First-principles data

formula & space group & case & functional & remark & E$_{surf}$ [J/m2] & observed \\
\hline
Li2SbNbO6 & Amm2 & (010) surface, 10.0 Å film & MACE-MPA-0 (machine-learned potential) & - & 0.20 & - \\
α-quartz-type CO$_{2}$ & - & (0001) face, slab thickness = 4.6 Å & DFT-PBEsol & - & -0.73 & - \\
ordered W$_{0.5}$Mo$_{0.5}$ & Cmmm & (010) face, slab thickness = 6.7 Å & DFT-PBEsol & - & 3.41 & - \\
ordered NiGe$_{0.5}$Si$_{0.5}$ & P2$_{1}$/m & (010) face, slab thickness = 10.1 Å & MACE-MPA-0 (machine-learned potential) & - & 1.56 & - \\
Sb4Se3Te3 & C2/m & (010) surface, 8.3 Å film & revPBE & doubtful: it includes the strain energy of another functional's geometry & 0.07 & - \\
NbHf$_{5}$C$_{6}$ & C2/m & (010) face, slab thickness = 14.7 Å & PW91 & doubtful: it includes the strain energy of another functional's geometry & 3.58 & - \\
Al$_{5}$Ag$_{2}$ & R-3m & (11-20) face, slab thickness = 5.7 Å & SevenNet-0 (machine-learned potential) & - & 0.76 & - \\
alpha-HgNa & - & (001) face, slab thickness = 8.0 Å & PBEsol+D3(BJ) & doubtful: it includes the strain energy of another functional's geometry & 0.66 & - \\
ordered Ga$_{0.5}$Al$_{0.5}$ & R-3m & (10-10) face, slab thickness = 6.7 Å & PBE+D3 & doubtful: it includes the strain energy of another functional's geometry & 0.82 & - \\
HfTiCN & R3m & (11-20) face, slab thickness = 6.3 Å & DFT-r2SCAN & - & 3.27 & - \\
Ni3Sn & Pmmn & (100) surface, 4.2 Å film & PET-OMAD-S (machine-learned potential) & - & 1.49 & - \\
Al & Fm-3m & (111) surface, 7.0 Å film & DFT-PBEsol & - & 0.93 & Al (Fm-3m): mean surface energy = 1.08 J/m² (at the melting point) \\
cubic NiP2 & Pa-3 & (001) surface, 8.1 Å film & WC & doubtful: it includes the strain energy of another functional's geometry & 1.41 & - \\
L12 Ni3Fe & Pm-3m & (111) surface, 4.0 Å film & MACE-MPA-0 (machine-learned potential) & - & 1.85 & - \\
L10 PtCo & P4/mmm & (110) face, slab thickness = 11.4 Å & PET-OMat-S (machine-learned potential) & - & 2.17 & - \\
InSb & - & (110) face, slab thickness = 7.0 Å & DFT-PBEsol & doubtful: it includes the strain energy of another functional's geometry & 0.50 & - \\
AlAgLi$_{2}$ & F-43m & (110) face, slab thickness = 8.8 Å & DFT-PBEsol & - & 0.98 & - \\
cristobalite-type GeO$_{2}$ & P4$_{1}$2$_{1}$2 & (001) face, slab thickness = 18.0 Å & DFT-r2SCAN & - & 1.68 & - \\
LuYN$_{2}$ & P4/mmm & (110) face, slab thickness = 9.5 Å & DFT (LDA) & - & 1.30 & - \\
Al$_{3}$Cu & Pm-3m & (111) face, slab thickness = 4.5 Å & DFT-PBEsol & doubtful: it includes the strain energy of another functional's geometry & 1.00 & - \\
ThCu2Si2 & I4/mmm & (100) surface, 4.1 Å film & PET-MAD-S 1.6 (machine-learned potential) & - & 1.67 & - \\
HfTiN2 & P4/mmm & (110) surface, 10.9 Å film & PW91 & doubtful: it includes the strain energy of another functional's geometry & 1.23 & - \\
Mo$_{2}$Nb$_{2}$Ta$_{2}$C$_{3}$ & C2/m & (001) face, slab thickness = 20.9 Å & PET-MAD-S 1.6 (machine-learned potential) & - & 2.50 & - \\
Mo$_{2}$W$_{2}$Nb & C2/m & (100) face, slab thickness = 19.6 Å & MACE-MPA-0 (machine-learned potential) & - & 3.73 & - \\
W6C5 & C2/m & (010) surface, 9.1 Å film & PET-MAD-S 1.6 (machine-learned potential) & - & 2.88 & - \\
Ga$_{3}$NAs$_{2}$ & Imm2 & (100) face, slab thickness = 3.8 Å & DFT-PBE & - & 0.37 & - \\
MnCo2 & P-3m1 & (0001) surface, 11.9 Å film & DFT-PBEsol & doubtful & 2.56 & - \\
ordered ZnS$_{0.5}$Se$_{0.5}$ & P3m1 & (11-20) face, slab thickness = 7.9 Å & DFT-PBE & - & 0.29 & - \\
CoPd & Pmmn & (100) surface, 5.3 Å film & PET-OMat-S (machine-learned potential) & - & 1.77 & - \\
WHf & Cmmm & (100) face, slab thickness = 8.3 Å & DFT (LDA) & doubtful: it includes the strain energy of another functional's geometry & 2.57 & - \\
TiCu2Al & P4mm & (110) surface, 4.1 Å film & DFT-PBEsol & doubtful: it includes the strain energy of another functional's geometry & 1.91 & - \\
Zn$_{2}$CaAs$_{2}$ & P-3m1 & (10-11) face, slab thickness = 9.7 Å & PW91 & doubtful: it includes the strain energy of another functional's geometry & 0.80 & - \\